{"formula": "surface-bound Al(CH3O)Cl2 on aluminum-terminated Al3Ta(110)", "xc": "rev-vdW-DF2", "minimum bond length from adsorbed-species aluminum to surface tantalum [angstrom]": 2.74, "shortest adsorbate-surface Al-Al bond length [angstrom]": 2.83, "minimum bond length from adsorbed-species oxygen to surface aluminum [angstrom]": 1.88, "minimum bond length from adsorbed-species chlorine to surface aluminum [angstrom]": 2.43, "internal C-H bond length of the adsorbate [angstrom]": 1.10, "internal Al-O bond length of the adsorbate [angstrom]": 1.85}